First-principles data

Au7Cr3 [C2/m, no. 12] by PBEsol (remark: not the ground state) => mean density of states in a window of roughly ±0.2 eV centred on EF 0.586 states/eV per atom, degree of spin polarisation around EF 36.95 %, largest on-site spin moment 3.730 μ_B